DFT results

Task: estimate the DFT-r2SCAN result for a Ga atom (bonded to 4 O; 3.19 Å from the defect) at an O vacancy holding two H (charge 0; as two H on metals; the missing O was bonded to 2 In and 1 Ga; nearest metals Ga at 1.7 Å, In at 2.0 Å, In at 2.4 Å, Ga at 3.3 Å and Zn at 3.8 Å) in low-density amorphous InGaZnO4 (4.75 g/cm³) (remark: such values missed their lab check; a learned potential made the glass).
Answer: quadrupole coupling C_Q of ⁷¹Ga 11.6 MHz and field-gradient asymmetry η 0.75

Q: What does r2SCAN+rVV10 give for Ru(EtCp)2 adsorbed on bare bixbyite In2O3(111) (molecular adsorbate, areal density 0.56 nm⁻²)?
A: The net Bader charge on the adsorbate is 0.07 e and the vacuum level shift on adsorption is -0.76 eV.

Q: What does RPBE ΔSCF on r2SCAN+rVV10 geometries give for a surface Ru atom (bonded to H, 6 Al and 4 Ru; 0.1 Å above the adsorbate-free surface's top heavy atom) beside intact adsorbed Pt(MeCp)Me3 on bare RuAl(110) surface (θ = 1.00 nm⁻²) (remark: its lab check passed, but had no case like this; partly dissociated, with a bond stretched by over 18%; its calibration, in a metal, may not carry over; at best metastable, as a reacted form is lower)?
A: The core-level Ru 3d5/2 binding energy (from the Fermi level, calibrated to one measured line) is 278.57 eV.

Task: estimate the r2SCAN+rVV10 result for polar orthorhombic (Pca21) Hf0.5Zr0.5O2 with Mg on 3.12% of the cation sites and compensating vacancies on 1.56% of the O sites ((111) film at +2% biaxial strain, one quasi-random Zr16Hf15MgO63 cell).
Answer: mean Bader charge of Mg 1.77 e, mean Bader charge of Hf 2.73 e, mean Bader charge of Zr 2.69 e and mean Bader charge of O -1.36 e

Task: estimate the r2SCAN+rVV10 result for Hf(OMe)4 adsorbed on TiN(111), with a full layer of O in the places of the next N, and H on one O in three (coverage 1.08 per nm², intact) (remark: an idealized termination).
Answer: shortest bond from adsorbate Hf to surface O 2.16 Å, shortest hydrogen bond (O-H···O, from the surface's H to the acceptor) 1.45 Å, largest change in Hf-O bond length on adsorption 0.093 Å and largest change in C-O bond length on adsorption 0.024 Å

Q: What does PBE0-D3(BJ) give for gaseous Ni(acac)2 (acac: acetylacetonato) (remark: a ground state's spin is unsure)?
A: The Ni-O distance (centre to ligand) is 1.856 Å, the intrinsic atomic orbital charge on the central Ni is 1.10 e and the Bader charge on the central Ni is 1.18 e.

Task: estimate the DFT-PBEsol result for gadolinium-doped wurtzite GaN (8.33% of cation sites) (zero stress, one Ga44Gd4N48 SQS supercell, coherent switching path through the planar layered-hexagonal structure).
Answer: spontaneous polarization (half the charge switched along c) 126.9 μC/cm²

Task: estimate the rev-vdW-DF2 result for the elementary step CH2C(CH)CH2* → CH2C(CH)CH* + H* on the Ru/Si-terminated (110) surface of RuSi in the CsCl structure type (remark: not checked against measurements).
Answer: reaction energy (each species adsorbed separately) 0.57 eV

Q: What does HSE06 on r2SCAN geometries give for slip by 1/3[1-100] on (0001) in AlN (P63mc) (in the glide set, with 10×10²⁰ free electrons per cm³) (remark: not checked against measurements)?
A: The unstable stacking fault energy (relaxed only along the normal) is 2274 mJ/m² and the fault energy after the whole slip (relaxed only along the normal) is -33.3 mJ/m².

Task: estimate the r2SCAN+rVV10 result for the band of the Al-O stretch of OH bonded to Al (mixed with the motion of the slab's own bonds; 7 modes per cell) on hydroxylated α-Al2O3(0001), with 5.1 terminal OH and 5.1 bridging OH per nm² (1.4 nm² cell).
Answer: mean length of the stretching bonds 1.703 Å, Cartesian force constant between the bond's two atoms (along the bond) 23.4 eV/Å² and share of the named motion in the band 74 %

Q: What does harmonic transition-state theory on rev-vdW-DF2 give for the reaction Cu(hfac)2* → Cu(hfac)* + hfac* on Al-terminated θ-CuAl2(001) precovered with 2.7 CH3 per nm² (1.83 nm² cell, hfac: hexafluoroacetylacetonate) (remark: this method missed its lab check on clean surfaces' barriers; the surface itself rearranges; it may split as it lands; the saddle has no imaginary mode on a rigid slab; may be too fast, as any rise to the separated fragments isn't counted)?
A: The log10 of the forward rate constant in s⁻¹ (200 °C) is 11.5, the log10 of the forward rate constant in s⁻¹ (300 °C) is 11.7 and the log10 of the forward rate constant in s⁻¹ (400 °C) is 11.8.

Q: What does optB88-vdW//rev-vdW-DF2 give for CH2CH(ads) → C2H2(ads) + H(ads) on the Pt(111) surface (remark: not checked against measurements)?
A: The reaction energy (each species adsorbed separately) is 0.09 eV.

Q: What does r2SCAN+rVV10 give for a C atom (in C3H7ClSi; bonded to 3 H and C) of reacted Si(nPr)Cl3 (split into C3H7ClSi (on O and Ru) and 2 × Cl (on Ru)) on Ru(0001), with a quarter layer of O in hcp hollows (2×2) (coverage 0.99 per nm²) (remark: other products may be lower)?
A: The bond length C-H is 1.09 Å, the bond length C-C is 1.52 Å and the height above the adsorbate-free surface's top heavy atom is 4.3 Å.

Task: estimate the r2SCAN-D4//ωB97X-D3(BJ) result for the gas-phase reaction e + TiHF2 → TiF2 + H⁺ + 2e (remark: not checked against measurements).
Answer: thermochemical threshold energy at 0 K 16.36 eV

Q: What does r2SCAN-D4//ωB97X-D3(BJ) give for the gas-phase electron-impact dissociative ionization e + H2NO → NH2⁺ + O + 2e (remark: not checked against measurements)?
A: The thermochemical threshold energy at 0 K is 15.00 eV.

Q: What does scalar-relativistic r2SCAN give for an isolated pair of neutral Zn and Tl atoms (lowest electronic state found, relative to the separate atoms) (remark: not checked against measurements)?
A: The interaction energy (0.8 Å apart) is 518.0 eV, the interaction energy (0.9 Å apart) is 321.7 eV and the interaction energy (1 Å apart) is 204.6 eV.

Task: estimate the scalar-relativistic CCSD(T) result for the F–F pair (neutral atoms, isolated) (energies in the center-of-mass system, classical scattering by the repulsive branch of the lowest state identified) (remark: not checked against measurements).
Answer: momentum-transfer cross section (at 100 eV) 1.42 Å²

Q: What does r2SCAN+rVV10 give for the band of the antisymmetric deformation of CH3 bonded to N (4 modes per cell) at the reacting site after the step O-H* + SiMe2(NMe2)2 → O-SiMe2(NMe2)* + HNMe2 on hydroxyl-terminated monoclinic HfO2(-111) with 2.3 terminal and 2.3 bridged OH per nm² (cell area 1.3 nm²) (remark: such values missed their lab check in r2SCAN+rVV10; the product may have lower forms)?
A: The harmonic wavenumber of the band's lowest mode is 1476 cm-1 and the harmonic wavenumber of the band's highest mode is 1508 cm-1.

Task: estimate the HISS result for Pt_i in alpha-quartz O2Si (net spin moment: 0 μB for charge 0, 1 μB for charge -1) (remark: one charge is never the lowest (negative U); one vibration describes it poorly; from an extrapolated curve; such values missed their lab check).
Answer: Huang Rhys factor (charge -1, from the geometry of charge 0) 170

Task: estimate the DFT-PBEsol result for rutile TiO2 with 1 Zn for Ti and 2 interstitial H in 8 formula units (lowest arrangement found, stress-free, space group Cm, the ideal rutile cell's axes a ≤ b) (remark: not checked against measurements).
Answer: lattice constant a 4.549 Å, lattice constant b 4.735 Å, lattice constant c 2.958 Å, volume per formula unit 31.84 Å³ and largest deviation of a cell angle from 90° 1.3 degrees

Task: estimate the ωB97X-D3(BJ) result for gaseous Zn(NCO)⁻ (singlet, anion of: (isocyanato)zinc).
Answer: zero-point energy 0.322 eV

Task: estimate the r2SCAN+rVV10 result for a shorted capacitor of tetragonal (P4mm) BaTiO3 (001) between SrO-ended SrIrO3(001) electrodes (17 cation planes thick, ending in TiO2, cubic perovskite SrIrO3 strained to fit the film, abrupt single-domain model, planes counted from the interface that the polarization points away from) (remark: not checked against measurements).
Answer: out-of-plane polar cation-anion offset in cation plane 7 0.10 Å, out-of-plane polar cation-anion offset in cation plane 8 0.08 Å, out-of-plane polar cation-anion offset in cation plane 9 0.10 Å, out-of-plane polar cation-anion offset in cation plane 10 0.08 Å, out-of-plane polar cation-anion offset in cation plane 11 0.10 Å and out-of-plane polar cation-anion offset in cation plane 12 0.08 Å

Q: What does r2SCAN+rVV10//rev-vdW-DF2 give for the splitting of adsorbed SiBrCH3 into adsorbed SiCH3 and one bromine adatom on the silicon-terminated (10-11) plane of hexagonal MoSi2 (remark: the same calculation in rev-vdW-DF2 missed its lab check; the surface itself rearranges; no saddle, as the path falls straight to the products; the top lies below the separated reactants or products)?
A: The energy of the proposed path's top above the adsorbed reactant is -0.02 eV.

Task: estimate the r2SCAN + spin-orbit coupling result for CuPSiZr (P4/nmm, No. 129) (crystal structure from r2SCAN).
Answer: product ρλ of resistivity and mean free path (constant mean free path, along a) 26.3 ×10⁻¹⁶ Ω m², product ρλ of resistivity and mean free path (constant mean free path, along c) 56.9 ×10⁻¹⁶ Ω m² and product ρλ of resistivity and mean free path (constant mean free path, from the conductivity's mean over directions) 32.0 ×10⁻¹⁶ Ω m²

Q: What does ωB97M-V//ωB97X-D3(BJ) give for formation of the F⁺ fragment ion from gaseous PH2F⁺ by neutral loss of PH2 (remark: not checked against measurements)?
A: The dissociation energy at 0 K is 12.23 eV.

Q: What does optB88-vdW//rev-vdW-DF2 give for an adlayer of C2H5 on the Al termination of Al3Ta(110) (surface cell area 1.4 nm²) (remark: not checked against measurements; may be far too high, as forms that rebuild the surface were set aside)?
A: The mean formation energy per adsorbate (8.6 per nm², against CH4(g) and H2(g)) is 1.61 eV.

Q: What does PBEsol on r2SCAN geometries give for Ti_Ru in a-Ru37Ta37N26 (site-averaged) (remark: not checked against measurements; a learned potential made the glass; only 2 sites gave a value)?
A: The substitution energy (against bulk Ti and bulk Ru) is -0.67 eV.

Q: What does ωB97M(2)//PBE0-D3(BJ) give for the gas-phase reaction SiF3(NHiPr) → SiHF3 + HN=CMe2 (remark: not checked against measurements)?
A: The reaction enthalpy at 298 K is 154.8 kJ/mol.

Q: What does HSE06 ΔSCF give for an O atom (bonded to 2 Si at 1.59 to 1.67 Å with an angle of 138°; 1.6 Å from the defect's centre; 0.1 Å into the Si from the Si/SiO2 interface at the channel's lower face) at a Si dangling bond (backed by two Si and one O) (charge +1; 1.0 Å into the Si from the Si/SiO2 interface at the channel's lower face) in a stack of HfO2/SiO2 on Si(001) (remark: atoms' shifts narrowly missed their lab check; one small model of the interface; includes this model's interface dipole)?
A: The core-level O 1s binding-energy shift (relative to the mean line inside the amorphous SiO2 on the channel's upper face without the defect) is -0.47 eV.

Task: estimate the DFT-PBEsol result for Be and Sn co-doped wurtzite GaN (25% and 25% of cation sites, respectively) (relaxed lattice parameters and positions (zero stress), one Ga24Be12Sn12N48 SQS, no configurational averaging) (remark: not checked against measurements).
Answer: electromechanical coupling kt² 2.8 %

Task: estimate the TASK result for an Hf3≡O• dangling bond near the a-HfO2/1L WS2 interface (in the amorphous HfO2, 1.5 Å away from interface 2) (remark: one site in one model; one charge is only metastable; the defect moves or rebonds away from this site; the same calculation in HSE06 missed its lab check).
Answer: transition level above valence band of monolayer WS2 (+1/0) -0.01 eV and transition level above valence band of monolayer WS2 (+1/-1) -0.12 eV

Task: estimate the DFT-HSE06 result for Mo_i in rhombohedral AlF3 (remark: a lower state may be missing; less sure for a partly filled d or f shell; the host's gap may be too narrow; this method missed its lab check).
Answer: transition level above valence band (0/-1) 8.65 eV, transition level below conduction band (0/-1) 1.88 eV, transition level above valence band (-1/-2) 10.19 eV and transition level below conduction band (-1/-2) 0.35 eV